Calculated properties

crystal; symmetry; system; theory; remark; ionization energy of the lowest-energy surface (HSE06) [eV]; EA (HSE06) [eV]; experimental value
TiCr2O8(100) surface; P213; -; HSE06, as a correction to r2SCAN+rVV10; -; 9.92; 6.72; -
In3AgP2Se2(001) surface; P-4m2; -; HSE06, as a correction to r2SCAN+rVV10; -; 5.50; 4.43; -
CsScO2; P63/mmc; (0001) surface; HSE06, as a correction to r2SCAN; -; 2.22; -1.58; -
W6Mo3Se26S16; P3; (0001) surface; HSE06, as a correction to r2SCAN+rVV10; -; 5.72; 3.79; -
baria(0001) surface; P63/mmc; -; HSE06, as a correction to r2SCAN; -; 3.65; 0.17; BaO (Fm-3m): ionisation energy = 5 eV (photoemission threshold), electron affinity = 1.3 eV
GaInSeS2(0001) surface; R-3m; -; HSE06, as a correction to r2SCAN+rVV10; about 1.8 eV more on a face of like energy; 5.72; 3.68; -
MgCs4S3(010) surface; P-1; -; HSE06, as a correction to r2SCAN+rVV10; about 0.8 eV less on a face of like energy; 3.61; 0.82; -
Sn2CdHgLi4S8(001) surface; P-4; -; HSE06, as a correction to r2SCAN+rVV10; "from the mean of two faces 0.9 eV apart; about 1.5 eV more on a face of like energy; a learned potential puts a cut that couldn't be used 0.09 J/m² lower"; 5.87; 2.88; -
LaO(NO3); Pcca; (010) surface; HSE06, with the vacuum from r2SCAN; -; 9.18; 4.42; -
CrTiMoO8; P21/m; (001) surface; HSE06, as a correction to r2SCAN+rVV10; -; 9.61; 6.52; -
RaSi2O5(100) surface; Pnma; -; HSE06, as a correction to r2SCAN; -; 5.89; -0.39; -
FeGeSi30; P1; (010) surface; HSE06, as a correction to r2SCAN+rVV10; -; 5.19; 3.97; -